Calculated properties

According to r2SCAN shifted to the HSE06 gap, half-Heusler TiPtSn in F-43m has a direct absorption at 589 nm of 0.00 per μm and an efficiency of an ideal solar cell 0.5 μm thick by direct absorption of 9.9 %.
According to r2SCAN shifted to the HSE06 gap, La4Ir6O19 in I23 has a direct absorption at 589 nm of 34 per μm and an efficiency of an ideal solar cell 0.5 μm thick by direct absorption of 24.8 %.